Crystal, Symmetry, Case, Method, Result
Al4As3Sb(010) surface, Cm, 8.3 Å film, DFT-PBE, mean NN distance 2.487 angstrom; height difference between the highest and lowest nuclei in the film 7.186 angstrom; shortest interatomic distance 2.448 angstrom
Mg2Zn(001) surface, C2/c, 7.5 Å film, DFT-PBE, mean NN distance 2.930 angstrom; height difference between the highest and lowest nuclei in the film 5.224 angstrom; shortest interatomic distance 2.907 angstrom
AlSe, C2/m, "sheet, 2 layers", r²SCAN+D3(BJ), mean NN distance 2.448 angstrom; geometric thickness (center to center of the outermost atoms) 8.840 angstrom; mean interlayer distance 5.670 angstrom
KGdOSe(11-20) surface, R3m, 7.7 Å film, DFT-PBE, mean NN distance 2.454 angstrom; height difference between the highest and lowest nuclei in the film 8.123 angstrom; shortest interatomic distance 2.158 angstrom
TiSi2 (titanium disilicide), -, "slab model of the (001) surface, about 8 Å thick, with Nb for the outermost Ti", DFT-PBEsol, mean NN distance 2.534 angstrom; geometric thickness (center to center of the outermost atoms) 6.490 angstrom; distance from a substituted site to the nearest host atom in the film 2.532 angstrom
SnGeSb4Te8, Cm, "2D slab, 1 layer", PBE+D3(BJ), mean NN distance 2.970 angstrom; geometric thickness (center to center of the outermost atoms) 11.23 angstrom; a-axis length 4.244 angstrom; unit-cell edge length b 7.356 angstrom
PbSiC2(11-20) surface, R3m, 10.2 Å film, DFT-PBEsol, mean NN distance 1.954 angstrom; height difference between the highest and lowest nuclei in the film 9.917 angstrom; shortest interatomic distance 1.796 angstrom
Ge2N2O, Cmc21, "(010) surface, 8.7 Å film", DFT-PBEsol, mean NN distance 1.787 angstrom; height difference between the highest and lowest nuclei in the film 7.295 angstrom; shortest interatomic distance 1.740 angstrom
Ni3Sn4(001) surface, C2/m, 15.0 Å film, DFT-PBEsol, mean NN distance 2.548 angstrom; height difference between the highest and lowest nuclei in the film 13.13 angstrom; shortest interatomic distance 2.461 angstrom
Na2HgO2(110) surface, I4/mmm, 4.9 Å film, DFT-PBE, mean NN distance 2.140 angstrom; height difference between the highest and lowest nuclei in the film 2.606 angstrom; shortest interatomic distance 2.011 angstrom
Al2O3 (aluminium oxide), R-3, "(11-20) surface plane, 4.8 Å film", DFT-PBEsol, mean NN distance 1.770 angstrom; height difference between the highest and lowest nuclei in the film 4.120 angstrom; shortest interatomic distance 1.706 angstrom
rock-salt indium(III) nitride(001) surface, Fm-3m, 11.6 Å film, DFT-PBEsol, mean NN distance 2.305 angstrom; height difference between the highest and lowest nuclei in the film 9.258 angstrom; shortest interatomic distance 2.298 angstrom